compound & symmetry & theory & result \\
\hline
Cs2GeCl5F & I4mm & r2SCAN+rVV10 & conduction-band effective mass 0.68 m_e \\
Ba₂TiSeS₃ & #71 & r2SCAN+rVV10 & K/G 2.03; speed of sound (longitudinal) 4.75 km/s; transverse wave speed cT 2.59 km/s; mean sound speed 2.89 km/s; Debye temperature 289 K; minimum lattice thermal conductivity 0.62 W m⁻¹ K⁻¹ \\
Cs₃(B₁₂H₁₂)Br & #166 & DFT-r2SCAN & pressure derivative of the band gap 126 meV/GPa; computed hydrostatic deformation potential of the gap (dE_g/dlnV) -1.87 eV; computed change in the smallest direct energy gap per unit volumetric strain -2.05 eV; B 14.9 GPa \\
Bi6GeTe10 & R-3m & r2SCAN+rVV10 & principal EFG component Vzz at the Ge site 0.40 ×10²¹ V/m²; germanium electric field gradient (EFG) asymmetry parameter 0.00; unsigned quadrupole coupling constant (QCC) of Ge 1.91 MHz; Ge NQR frequency ν_NQR (highest line) 0.318 MHz \\
La₂MgPt₄Si₃ & #115 & DFT-r2SCAN & bulk resistivity times mean free path along the axis where the product is largest 51.3 ×10⁻¹⁶ Ω m² \\
NbMn₄Fe & #216 & DFT-r2SCAN & reflectance at a wavelength of 450 nm 60 %; reflectance at a wavelength of 550 nm 62 %; reflectance at a wavelength of 633 nm 61 %; reflectance at a wavelength of 650 nm 62 % \\
Fr₂MnSe₂ & #72 & r2SCAN+rVV10 & principal EFG component Vzz at the Fr site -9.63 ×10²¹ V/m²; francium electric field gradient (EFG) asymmetry parameter 0.14; principal EFG component Vzz at the Mn site -1.84 ×10²¹ V/m²; manganese electric field gradient (EFG) asymmetry parameter 0.26; unsigned quadrupole coupling constant (QCC) of Mn 14.7 MHz; Mn NQR frequency ν_NQR (highest line) 4.34 MHz \\
SrMgTiPt₂ & #119 & DFT-r2SCAN & density of states at the Fermi level with spin-orbit coupling 0.73 per eV per atom \\
SrZnSi & P-6m2 & DFT-HSE06 & computed energy band gap 0.00 eV \\
Mg2InCr3S8 & R-3m & DFT-r2SCAN & bulk elastic modulus 82 GPa \\
CaPbCu₂F₈ & #82 & DFT-HSE06 & computed minimum direct energy gap 4.21 eV; bandgap calculated with spin–orbit coupling (SOC) 4.10 eV \\
MoNi₁₂Ga₃ & #123 & DFT-r2SCAN & atomic volume 11.2 Å³ per atom \\
C₆H₂₀CuNiO₁₆ & #2 & r2SCAN+U+rVV10 & ⟨q_Bader⟩(Cu) 1.30 e; ⟨q_Bader⟩(Ni) 1.42 e; ⟨q_Bader⟩(H) 0.53 e; ⟨q_Bader⟩(C) 1.13 e; ⟨q_Bader⟩(O) -1.26 e \\
Pd3Ag & Imm2 & DFT-r2SCAN & formation energy from the elements -0.01 eV/atom \\
SiSe₂ (silicon(IV) selenide) & #14 & r2SCAN+rVV10 & conduction-band effective mass 1.40 m_e \\
ScZrAu₄ & #123 & DFT-r2SCAN & modulus of rigidity (G) 54.5 GPa; modulus of elasticity 146 GPa; lateral contraction ratio ν 0.34; crystal density 13.8 g/cc; B 146 GPa; universal anisotropy index (5G_V/GR + KV/KR − 6) 2.0 \\